First-principles data

[r2SCAN+rVV10] P4_2/nmc HfO2 (100)/Fm-3m GeTe (110) interface: separation work = 0.810 J m⁻², shortest interatomic distance across the interface = 1.87 Å, interfacial dipole = -1.35 eV
[r2SCAN+rVV10] Pmc2_1 InGaN2 (100) [wurtzite (11-20)]/Pm-3m KTaO3 (110) interface, lattice match 2: separation work = 1.26 J m⁻², shortest interatomic distance across the interface = 1.87 Å, interfacial dipole = 1.01 eV
[r2SCAN+rVV10] R-3m PtCoO2 (0001)/F-43m SiGe (110) interface, lattice match 2 (remark: this method failed a lab check: work of separation): separation work = 5.06 J m⁻²
[r2SCAN+rVV10] Fm-3m Al (110)/Ia-3 Mg3P2 (110) interface (remark: this method failed a lab check: work of separation): separation work = 1.02 J m⁻²
[r2SCAN+rVV10] Fm-3m Au(111) on C2/c MgGeO3(110) (remark: this method failed a lab check: work of separation): separation work = 0.639 J m⁻²
[r2SCAN+rVV10] Fm-3m Au (100)/P4/nmm BaHfN2 (001) interface (remark: this method failed a lab check: work of separation): separation work = 0.995 J m⁻²
[r2SCAN+rVV10] F-43m GaAs(110) on Pm-3m SrTiO3(110), fit 4: separation work = 0.534 J m⁻², shortest interatomic distance across the interface = 1.81 Å, interfacial dipole = 0.0988 eV
[r2SCAN+rVV10] Fm-3m VN (100)/Fm-3m Au (100) interface: separation work = 1.50 J m⁻², shortest interatomic distance across the interface = 2.77 Å, CPD = -1.37 eV
[r2SCAN+rVV10] Pnma Ru2Si (001)/P4/mmm Sr2Nb5O9 (001) interface, lattice match 2: separation work = 1.73 J m⁻², shortest interatomic distance across the interface = 2.26 Å, CPD = 1.78 eV
[r2SCAN+rVV10] I41/amd Sn(101) on Pm-3m TbZn(111), fit 4: separation work = 2.21 J m⁻², shortest interatomic distance across the interface = 2.83 Å, CPD = 1.87 eV
[r2SCAN+rVV10] Pmc2_1 AlInN2 (110) [wurtzite (10-10)]/I4/mmm Bi2O2Se (112) interface: separation work = 1.81 J m⁻², shortest interatomic distance across the interface = 1.85 Å, interfacial dipole = 0.371 eV
[r2SCAN+rVV10] I41/amd YSi2(103) on I4/mcm Hf2Ge(112): separation work = 2.81 J m⁻², shortest interatomic distance across the interface = 2.50 Å, CPD = 1.13 eV
[r2SCAN+rVV10] F-43m InP(110) on Fm-3m LiF(100): separation work = 0.205 J m⁻², shortest interatomic distance across the interface = 2.59 Å, interfacial dipole = 0.956 eV
[r2SCAN+rVV10] I4_1/amd WB (001)/Fm-3m TaN (100) interface: separation work = 4.46 J m⁻², shortest interatomic distance across the interface = 2.38 Å, CPD = 1.55 eV
[r2SCAN+rVV10] P-4m2 InGaAs2 (100) [zincblende (110)]/F-43m BN (110) interface: separation work = 0.262 J m⁻², shortest interatomic distance across the interface = 3.09 Å, interfacial dipole = 0.106 eV
[r2SCAN+rVV10] R-3m SrSn2As2 (0001)/R-3m Sb2Te3 (0001) interface (remark: this method failed a lab check: work of separation): separation work = 0.489 J m⁻²
[r2SCAN+rVV10] I-42d ZnSnAs2(101) on P-3m1 MgBr2(0001): separation work = 0.127 J m⁻², shortest interatomic distance across the interface = 3.36 Å, interfacial dipole = 0.136 eV
[r2SCAN+rVV10] P63/mmc Re(0001) on P42/mnm RuIn3(101) (remark: this method failed a lab check: work of separation): separation work = 2.92 J m⁻²
[r2SCAN+rVV10] I4/mmm Ba2ZnN2 (001)/Pm-3m BaSnO3 (100) interface: separation work = 3.25 J m⁻², shortest interatomic distance across the interface = 2.14 Å, interfacial dipole = -2.83 eV
[r2SCAN+rVV10] P4/mmm Sr2Nb5O9(001) on P4/nmm BaHfN2(001) (remark: this method failed a lab check: work of separation): separation work = 2.90 J m⁻²
[r2SCAN+rVV10] R-3 CrI3 (0001)/P6_3/mmc MoSe2 (0001) interface: separation work = 0.276 J m⁻², shortest interatomic distance across the interface = 3.77 Å, interfacial dipole = -0.0586 eV
[r2SCAN+rVV10] Pm-3m HoRh (100)/Pnma TiSi (110) interface, lattice match 4: separation work = 4.07 J m⁻², shortest interatomic distance across the interface = 2.31 Å, CPD = 0.0855 eV
[r2SCAN+rVV10] Cmcm ScGe (001)/P3_121 Te (10-10) interface, lattice match 2 (remark: this method failed a lab check: work of separation): separation work = 1.30 J m⁻²
[r2SCAN+rVV10] Fd-3m SrPd2(110) on P63/mcm Zr5Ge3(10-10): separation work = 3.47 J m⁻², shortest interatomic distance across the interface = 2.43 Å, CPD = 0.239 eV